At the MACE-MPA-0 (machine-learned potential) level, K$_{2}$BiNbO$_{6}$ (potassium bismuth niobium oxide) [Fm$\bar{3}$m, cubic] shows a formation energy per atom of -1.92 eV atom⁻¹.
According to PET-OMat-S (machine-learned potential), IrCo7Si4 [Pmm2] has a formation energy per atom of -0.38 eV atom⁻¹.